Computed values

ordered PuSb0.75P0.25 in Pm-3m, cubic | PET-OMat-S (machine-learned potential) | transverse speed of sound in a polycrystal 1.830 km/s | elastic Debye temperature 197.4 K
Ir13AuRh2 intermetallic in Cm, monoclinic, close pair | r²SCAN+SOC (remark: doubtful: it includes the strain energy of another functional's geometry) | interaction energy of the pair (negative for attraction) -0.150 eV
YScIn2N4 in P4mm, (110) surface, 11.7 Å film | HSE12s | calculated band gap 1.7 eV
Al3As7Ga5Sb in Pm, monoclinic | DFT-HSE06 | calculated widest gap near the Fermi level 1.168 eV | calculated gap between filled and empty levels 1.168 eV
Pb6S5Se in Pmmm, Sb substituting for S (site 3 of 3), 1 in 10 | CAM-B3LYP | calculated gap between filled and empty levels 0.000 eV
Fe2Pd9Ni intermetallic in P4/mmm, tetragonal, v_Ni^{0} center, 48-atom cell | DFT-PBEsol | density of states within about 0.4 eV of the Fermi level 1.089 states/eV per atom | spin polarisation near the Fermi level -35.53 % | largest spin moment on one atom 3.300 μB
CsHBr2 in I4/mcm | PET-MAD-S 1.6 (machine-learned potential) | elastic constant C44 6.00 GPa | highest zone-centre vibration of the computed cell 822.1 cm⁻¹ | Poisson's ratio (Hill average) 0.280 | longitudinal speed of sound in a polycrystal 2.332 km/s | transverse speed of sound in a polycrystal 1.288 km/s | elastic Debye temperature 131.2 K
GePb4Te5 in R-3m, rhombohedral, (11-20) surface plane, 8.9 Å film | optB88-vdW (remark: doubtful: it includes the strain energy of another functional's geometry) | surface energy 0.4 J/m2
SrPtZn intermetallic in P-62m, hexagonal, (10-10) surface plane, 12.5 Å film | DFT (LDA) | work function 2.6 eV
CaY2In9 intermetallic in P4/mmm, tetragonal, O_i^{0} center, 24-atom cell | r²SCAN+rVV10 | density of states within about 0.4 eV of the Fermi level 0.382 states/eV per atom
Ca2Cu2Si in C2/c | DFT-PBEsol | elastic Debye temperature 347.5 K
L12 Ni3Ge in Pm-3m, Pd substituting for Ge, 1 in 8 | DFT-r2SCAN | substitution energy 1.9 eV
Hf4Rh3Zn intermetallic in I4/mmm, tetragonal | vdW-DF3-opt2 (remark: doubtful: it includes the strain energy of another functional's geometry) | formation energy -0.7 eV/atom
AgF12P2 in P-1, triclinic | DFT-r2SCAN (remark: doubtful: the average over energy may be far from the value at the Fermi level itself, and can even change the other way) | density of states within about 0.4 eV of the Fermi level 0.197 states/eV per atom
Co2Si in Pnma | DFT-PBEsol | magnetic moment 0.1 μB/atom
Rb2ReFCl5 in I4mm | r²SCAN+D3(BJ) | largest spin moment on one atom 1.610 μB